DFT-LDA run on YScN2 (space group P4/mmm), (110) surface, 9.5 Å film finished: electron affinity = 3.5 eV
PBE+D3(BJ) run on Ga2Al2C3 (space group R-3m), (11-20) surface, 5.0 Å film finished: electron affinity = 4.4 eV
HSE06@PBE run on (100)-oriented orthorhombic AlGa2P3 surface (space group Imm2, orthorhombic), 5.8 Å film finished: electron affinity = 4.9 eV
r²SCAN run on trigonal ordered In0.5Ga0.5Se (space group P3m1, trigonal), free-standing 2D crystal, 2 layers finished: electron affinity = 4.5 eV
PBE+D3 run on ordered Ga0.8Al0.2P, slab cut parallel to the (100) plane, about 9 Å thick ({310} on the underlying cubic axes), with In for the outermost Ga finished: electron affinity = 3.1 eV
GGA-PBE run on (11-20)-oriented hexagonal Y2O3 surface (space group P-3m1, trigonal), 7.3 Å film finished: electron affinity = 1.6 eV [measured: Y2O3 (Ia-3): electron affinity = 1.84 eV]
optB88-vdW run on rhombohedral ZrHfN2Cl2 (space group R3m, rhombohedral), free-standing 2D crystal, 1 layer finished: electron affinity = 4.9 eV
GGA-PBEsol run on (11-20)-oriented rhombohedral ZnSiN2 surface (space group R3m, rhombohedral), 7.6 Å film finished: electron affinity = 4.3 eV
GGA-PBE run on (110)-oriented tetragonal WSiO4 surface (space group I41md, tetragonal), 6.5 Å film finished: electron affinity = 4.4 eV
PBE+D3 run on InSbS2Te, free-standing 2D crystal (remark: doubtful) finished: electron affinity = 5.1 eV
GGA-PBE run on Sn2CGe (space group P3m1), (11-20) surface, 3.9 Å film finished: electron affinity = 4.1 eV
PBE+D3 run on (110)-oriented chalcopyrite GaCuSe2 surface, 4.0 Å film finished: electron affinity = 3.7 eV [measured: GaCuSe2 (I-42d): electron affinity = 4 eV]